Computed values

| Formula | Space group | Functional | Mass density [g/cm³] | Atomisation energy per atom [eV per atom] | Total DOS at the Fermi energy [per eV per atom] |
|---|---|---|---|---|---|
| SrPd | Pm-3m | r2SCAN meta-GGA | 6.34 | 3.48 | 0.30 |